Calculated properties

CaClFeO₂ in C2/m, #12 was studied in r2SCAN+U, where its hole mass (along b) equals 16 m_e and its hole mass (at 3° from a) equals 27 m_e.